Computed values

When NiLiO6I (P312) is calculated with PBEsol, the ρ is 4.852 g/cm^3, the mean NN distance is 1.910 Å, the unit cell dimension a is 4.913 Å, the unit-cell edge length c is 4.723 Å and the average Li-site bond length (6 nearest neighbors) is 2.222 Å.
When Al4MgLi3 (P-4m2) is calculated with r2SCAN, the ρ is 1.896 g/cm^3, the mean NN distance is 2.784 Å, the unit cell dimension a is 4.323 Å, the unit-cell edge length c is 7.170 Å and the average Al-site bond length (10 nearest neighbors) is 2.858 Å.